{"formula": "orthorhombic TiSi", "sg": "#65", "xc": "DFT-PBEsol", "lattice constant a [Å]": 3.621, "lattice constant b [Å]": 4.112, "lattice constant c [Å]": 3.791, "density [g/cm³]": 4.469, "mean distance to the nearest neighbour [Å]": 2.621, "shortest distance between two atoms [Å]": 2.621, "experiment": "TiSi (orthorhombic, Pnma): density 4.34 g/cm³ (printed as specific gravity)"}